First-principles data

| formula | method | W_sep [J m⁻²] | potential step due to the interface dipole [eV] |
|---|---|---|---|
| SiO2(101) (P4_32_12)/YNiBi(110) stack | r²SCAN+rVV10 | 1.73 | 0.86 |